We ran DFT (r2SCAN) on Re diffusion by exchange with a vacancy in trigonal Ni₂Al₃ (P3̄m1) (on the Al sublattice, in a pair with one Al vacancy) (remark: not checked against measurements; the host rearranges differently round the pair and the lone vacancy; in the lowest pair an atom of Ni has filled the Al vacancy and left its own site empty) and found that its impurity–vacancy binding energy (positive if attractive) is 0.36 eV.

We ran r2SCAN on HSE06 geometries on a defect pair of substitutional Mg on the Si site and substitutional Mg on the Si site in 4H-silicon carbide (4H polytype, charge -1, spin 3/2, on the hexagonal site of Si and the quasi-cubic site of Si, about C1 symmetry, nucleus: C with 3 Si at 1.85 to 1.86 Å and 1 Mg at 2.15 Å, 3.49 Å from the atom with the most spin) and found that its site spin magnetisation (Voronoi-cell integration) is 0.442 electrons.

We ran harmonic transition-state theory on rev-vdW-DF2 on CH₃OH* → CH₂OH* + H* on Ru(0001) precovered with 9.8 CO/nm² (in-plane cell area 1.02 nm²) (remark: this method missed its lab check on clean surfaces' barriers) and found that its log10 k_fwd (s⁻¹) at 200 °C is 2.0, its log10 k_fwd (s⁻¹) at 300 °C is 3.8, its log10 k_fwd (s⁻¹) at 400 °C is 5.1 and its 300 °C reverse rate constant per site at unit coverages, log10(k/s⁻¹) is 4.6.

When substitutional Pt on the Al site in monoclinic YAl₃N₄ (Cm) (alloy with ordered site occupancy, 2a crystallographic site with 4 adjacent nitrogen atoms, 1.95 Å away on average) is calculated with DFT (r2SCAN) (remark: this charge state isn't settled), the QTAIM charge of the Pt atom with the defect in the +1 charge state is 0.69 e.

We ran r2SCAN on HSE06 geometries on a defect pair of substitutional C on the O site and substitutional C on the O site in orthorhombic hafnium oxide (Pca2₁) (charge -1, spin 1/2, on the O site with 4 Hf at a mean 2.18 Å and the O site with 4 Hf at a mean 2.18 Å, about C1 symmetry, nucleus: Hf with 6 O at 2.04 to 2.26 Å and 1 C at 2.45 Å, 3.55 Å from the atom with the most spin, mean of 2 alike) (remark: hardly checked against measurements for such a metal; the electron may be partly the host's own; the orbital term is left out, and may be large; the isotropic part lacks core polarization) and found that its isotropic component of the ¹⁷⁷Hf hyperfine tensor is 80.1 MHz and its ¹⁷⁷Hf anisotropic hyperfine parameter b (A∥ = a + 2b) is 5.31 MHz.

When PdSi (Pnma) (MnP-type structure, axes b < a < c, in shear on (001) along [010], other stresses relaxed) is calculated with DFT (r2SCAN) (remark: the structure may change to another form before the highest stress; past the first instability in r2SCAN), the strain normal to the shear plane at 31.5% shear strain is 14.0 %.

When substitutional Ir on the Ti site in tetragonal strontium titanate (N↑ − N↓ equivalent to 1 μB at q = 0 and 0 μB at q = -1) is calculated with DFT (r2SCAN) (remark: the carrier changes its orbital on the way; depends on the cell's size; may include a distortion of the host itself; from an extrapolated curve; such barriers missed their lab check, and real ones can be far lower), the classical barrier for hole capture at charge state -1 (configuration-coordinate diagram) is 0.14 eV.

When the band of the Hf-O stretch of OH bonded to Hf (mixed with the bend of OH bonded to Hf; the 3rd highest in wavenumber of 3 such; 2 modes per cell) at the reacting site before the step Hf-O-H* + GaMe3 → Hf-O-GaMe2* + CH4 (earlier: HfCl4 binds at O-H and loses Cl as HCl, then H2O replaces the grafted group's Cl with OH, releasing HCl (three times)) on hydroxylated α-cristobalite SiO₂(101) (single silanols, 4.9 OH/nm²) (in-plane cell area of 1.6 nm²) is calculated with DFT (PBEsol) (remark: not checked against measurements), the IR band intensity per simulation cell (electric field along the surface normal) is 2.5 km/mol.

When an O atom (bonded to 3 In; 3.24 Å from the defect) at an O vacancy holding two H (charge 0; as two H on metals; the missing O was bonded to 1 In and 2 Ga; nearest metals Ga at 2.0 Å, Ga at 2.1 Å, In at 2.4 Å, In at 2.9 Å and Ga at 3.6 Å) in indium gallium oxide (amorphous, 2 In per 1 Ga) is calculated with LAK on r2SCAN geometries (remark: such values missed their lab check; a learned potential made the glass), the ¹⁷O C_Q is 3.72 MHz.

When substitutional C on the Cd site in cubic cadmium telluride (atoms exchanged with reservoirs of the pure elements) is calculated with r2SCAN+rVV10 with HSE06 band edges (remark: not checked against measurements), the formation energy (E_F = E_g/2) is 6.04 eV and the most stable charge state with the Fermi level at midgap is 0.00 e.

When substitutional Ni on the Ge site in argutite (germanium dioxide) (charge -2, spin 1, about D2h symmetry, nucleus: Ge with 6 O at 1.80 to 1.93 Å, 3.43 Å from the atom with the most spin, mean of 4 alike) is calculated with hybrid DFT (HSE06) (remark: the isotropic part lacks core polarization), the smallest-magnitude principal value of the ⁷³Ge hyperfine tensor is -1.83 MHz, the principal HFCC A(⁷³Ge), intermediate in magnitude is -1.90 MHz and the germanium-73 hyperfine interaction along the principal axis of strongest coupling is -2.18 MHz.

We ran PBEsol on r2SCAN+rVV10 geometries on an isolated slab with 6 metal-atom layers built from bulk P42/nmc ZrO₂ in the (101) orientation (hkl for a 3.6 × 3.6 × 5.2 Å cell, adsorbate-free, 2 Zr → Dy substitution + 1 O vacancy per 45 Å² cell, Dy in cation layer 1 from the surface) (remark: the same calculation in r2SCAN+rVV10 missed its lab check; the doped film is only metastable with the dopants in the middle) and found that its ΔE_seg(Dy) relative to the middle of the film, < 0 if favorable is -0.432 eV per Dy.

We ran ωB97M-V//r2SCAN+rVV10 on the etch reaction 1/2 La2O3(s) + 3 HCl(g) + 2 pyridine(g) → LaCl3(py)2(g) + 1.5 H2O(g) (py = pyridine) of crystalline La₂O₃ (P-3m1) (remark: only r2SCAN+rVV10 has a lab check's verdict) and found that its overall ΔE per removed atom is -1.90 eV.

We ran LC-ωPBE-D3(BJ)/SMD//B3LYP-D4 on Ge(SiH₃)(OH)₂–SiH₃ + H2O (aqueous Ge–Si cleavage, SiGe cluster model) (pure water, 2 explicit water molecules added, direct reaction, no adduct formed) (remark: this method missed its lab check; ωB97M-V's barriers for Ge and SiGe are far above those from measured etch rates) and found that its activation free energy at 25 °C (largest rise from the reactants or any earlier minimum) is 176.6 kJ mol⁻¹ and its log10 of the Eyring rate constant per bond (s⁻¹) in pure water at 25 °C is -18.1.

When a defect pair of Ga on the As site and substitutional Te on the As site in zinc-blende gallium arsenide (charge 0, spin 1/2, about Cs symmetry, nucleus: Ga with 1 Ga at 2.39 Å, 2 As at 2.44 Å and 1 Te at 2.77 Å, 2.39 Å from the atom with the most spin) is calculated with hybrid DFT (HSE06) (remark: the isotropic part lacks core polarization), the Fermi contact term for ⁶⁹Ga is 220 MHz and the axial hyperfine coupling constant b of ⁶⁹Ga (with A∥ = a + 2b) is 13.3 MHz.

We ran r2SCAN ΔSCF on HSE06 geometries on an O atom (bonded to 3 Zr at 2.05 to 2.11 Å; 2.3 Å from the defect's centre; 1.6 Å into the amorphous ZrO2 from the interface) at an O vacancy (charge -1; spin moment 1 μB; 1.9 Å into the amorphous ZrO2 from the interface) in a stack of amorphous ZrO2 on amorphous Al2O3 (remark: atoms' shifts narrowly missed their lab check; one small model of the interface; the mean of any spin-split line) and found that its ΔBE (O 1s, same atom, with defect minus without) is -0.33 eV.

When NiAl-on-NiAl(100) thermal ALD (Al-terminated starting surface, NiCl₂ pulse, then Al(CH₃)₃ pulse, then H₂ pulse) (doses: 10 Pa for 2 s then 100 Pa for 10 s then 100 Pa for 10 s, with 5 s purges) is calculated with a mean-field microkinetic model on r2SCAN+rVV10//rev-vdW-DF2 (worse than guessing on published processes) (remark: this model missed its lab check; growth may be false or begin too cold, as the functionals may put it too far downhill; growth from the precursor alone may be false; saturation is unsure, as dense layers rebuild the surface; self-limited growth, off the film's composition, with solid C favoured), the net per-cycle Al growth at 100 °C is 0.23 atoms/nm² and the net per-cycle Ni growth at 100 °C is 4.8 atoms/nm².

When the reaction SiF₃-OTi(OH)₃ + H2O assisted by H₃PO₄ (aqueous Si–O cleavage, Ti silicate cluster model) (3 added explicit waters, c(etchant) = 1 mol/L, associative path instead of the lowest path located) is calculated with PBE0-D3(BJ)/SMD//B3LYP-D4 (remark: this method missed its lab check; the metal has fewer neighbors than in many solids, so may react far more easily than its film; the metal may hold too few waters; forms with a further bridge, which can be much lower, were left out), the activation free energy at 25 °C (largest rise from the reactants or any earlier minimum) is 59.8 kJ mol⁻¹.

We ran DFT (r2SCAN) on I migration by the interstitial mechanism in RhSi (Pnma) (at rest I takes a site of Si and pushes that atom out, at the highest saddle for diffusion in three dimensions, I next to 3 Rh and 3 Si, host Rh/Si displaced off the lattice sites) and found that its I Bader charge is 0.14 e and its I Bader volume is 19.8 Å^3.

When Al:MgZnO₂ (Pmc2₁) at [Al] = 6.6×10²⁰ cm⁻³, i.e. 3.12% of the Mg sites (ordered alloy, periodically repeated neutral dopants, lattice constants fixed at the undoped r2SCAN values, no SOC) is calculated with DFT (r2SCAN) (remark: the same calculation in HSE06 missed its lab check), the calculated band gap change of the undoped host at the same electron concentration in a jellium background is -0.014 eV, the increase in the absorption threshold energy on adding the same number of electrons to the undoped host in jellium is 0.747 eV, the electron optical mass in the jellium-doped pure host at equal carrier density is 0.438 m₀ and the unscreened free-carrier plasma energy of the undoped crystal with as many electrons and a uniform neutralising background is 1.44 eV.

When a near-interface V_Si at Al₂O₃/4H-SiC(0001) (Al₂O₃ on carbon-face (0001̄) 4H-SiC, site in the SiC 4.0 Å away from interface 2, with 4 nearest-neighbour C) is calculated with DFT (r2SCAN) (remark: one site in one model; a metastable level in HSE06; the defect moves or rebonds away from this site; includes a wider rearrangement of the stack; involves a charge that breaks a bond of the interface's own; not converged with the cell's size; a broken-symmetry spin state; the same calculation in HSE06 missed its lab check), the position of the -1/-2 charge transition level relative to the valence-band maximum of 4H-SiC is 1.19 eV.

When defect complex of Ti_Al and H near the interface of amorphous Al₂O₃ on amorphous InGaZnO₄ (distance from interface 1 into the amorphous Al₂O₃: 1.3 Å) is calculated with TASK (remark: one site in one model; shallow levels aren't counted; the passivant doesn't stay bonded at the defect; its depth differs with its charge), the q(E_F = E_VBM), a-InGaZnO₄ is 2 e and the q(E_F = E_CBM), a-InGaZnO₄ is 1 e.

When tin at the coincidence-lattice interface between Ru(0001) and the Si-terminated (111) face of cubic 3C-SiC (most energetically favourable site, 1 impurity atom per 0.76 nm², cell matching 4:3, misorientation 30°, strain on SiC 1.4%/1.4%) is calculated with DFT (r2SCAN) (remark: an idealized interface, with no sites tried inside the SiC), the shortest Sn-Ru distance from the solute is 2.67 angstrom, the shortest Sn-C distance from the solute is 2.82 angstrom, the shortest Sn-Si distance from the solute is 2.95 angstrom, the Bader charge of solute Sn is 0.65 e, the Hirshfeld-partitioned magnetic moment of solute Sn is 0.00 Bohr magnetons and the volume of the Voronoi polyhedron around the Sn solute is 15.3 Å^3.

We ran optB88-vdW//rev-vdW-DF2 on the reaction Zr(N(CH3)2)4(g) + 2/3 Si3H8(g) → ZrSi2(s) + 4 CH3NCH2(g) + 14/3 H2(g) (remark: this method missed its lab check, putting depositions too far uphill) and found that its ΔE_rxn (electronic) is 4.41 eV, its free energy change of the reaction at 200 °C, 1 bar of each gas is -0.51 eV, its free energy change of the reaction at 300 °C, 1 bar of each gas is -1.37 eV and its free energy change of the reaction at 400 °C, 1 bar of each gas is -2.25 eV.

We ran RPBE on rescaled r2SCAN geometries on a self-supporting film (orientation (111), thickness 1.24 nm) of cubic copper (Fm3̄m) (6 atomic planes, ordered array of 9 Cl adatoms per nm² on the upper surface) (remark: not checked against measurements; the adsorbed atoms are so close that they probably repel and overlap) and found that its surface binding energy per adsorbed Cl atom with respect to ½ Cl₂ (negative if favourable, not ZPE-corrected) is -0.57 eV.

We ran DD-PBE0 on HSE06 geometries on a defect pair of an Au substitutional and a Ga substitutional in diamond cubic silicon (charge +1, spin 1/2, about Cs symmetry, nucleus: Si with 4 Si at 2.36 Å, 3.78 Å from the atom with the most spin) and found that its site spin magnetisation (Voronoi-cell integration) is 0.020 electrons.

When the removal of one surface atom as Ag(g) on O-covered Ag(111) at a coverage of 27.8 O atoms/nm², starting from the clean surface (surface area of 0.86 nm² per cell) is calculated with RPBE//r2SCAN+rVV10 (remark: not checked against measurements; a rebuilt layer, which a real surface needn't reach; an upper bound; the slab may be too thin), the minimum removal energy over the sites sampled, any ligands coming from the surface is 2.15 eV.

We ran HSE06 on r2SCAN geometries on a Ga atom (bonded to 4 O at 1.78 to 1.87 Å) (the lower in coupling of 2 such) in amorphous In-Ga-Zn oxide (In:Ga:Zn = 1:4:1) (defect-free, quenched sample 5) (remark: such values missed their lab check; a learned potential made the glass) and found that its ⁷¹Ga NMR quadrupolar coupling parameter C_Q is -22.0 MHz.

We ran harmonic transition-state theory on r2SCAN+rVV10//rev-vdW-DF2 on adsorbed CH₃OH → adsorbed CH₂OH + adsorbed H on θ-CuAl₂(101) with Al/Cu termination (remark: the same calculation in rev-vdW-DF2 missed its lab check on barriers) and found that its log10 k_fwd (s⁻¹) at 200 °C is -3.6, its log10 k_fwd (s⁻¹) at 300 °C is -0.8, its log10 k_fwd (s⁻¹) at 400 °C is 1.1, its 300 °C reverse rate constant per site at unit coverages, log10(k/s⁻¹) is 0.3 and its reactive sticking coefficient at 300 °C (log10) is -10.0.

When a C atom (bonded to O and 2 C, and to N of the surface) of intact adsorbed acetylacetone (enol) on bare GaN(10-10) (coverage 1.01 per nm²) is calculated with PBEsol ΔSCF on r2SCAN+rVV10 geometries (remark: its lab check passed, but had no case like this; at best metastable, as a reacted form is lower), the C 1s core ionization energy (relative to the vacuum level of the surface with no adsorbate, calibrated using one experimental peak) is 292.28 eV.

When a Si dangling bond (backed by three C) with added SH near the interface of nitrided SiO2 on the polar faces of 4H-SiC (0.7 Å into 4H-SiC from interface 1, Si face (0001) of 4H-SiC against nitrided SiO₂) is calculated with hybrid DFT (HSE06) (remark: one site in one model; the site was built around H, so may be tight; a lower structure may be missing; its depth differs with its charge; not checked against measurements), the passivation reaction energy (negative if exothermic) exchanging atoms with orthorhombic S8 and H2 molecules (Fermi level at mid-gap of 4H-SiC) is -1.79 eV and the passivation reaction energy (negative if exothermic) from H₂S, releasing 1/2 H₂, Fermi level at mid-gap of 4H-SiC is -1.37 eV.

We ran r2SCAN+rVV10//rev-vdW-DF2 on MoOCl₃* → MoOCl₂* + Cl* on the Si-terminated Mo₅Si₃(110) surface (remark: the same calculation in rev-vdW-DF2 missed its lab check; the barrier may be too low, as DFT didn't follow the whole path) and found that its energy of the activated complex relative to the reactant in the gas phase is -3.40 eV.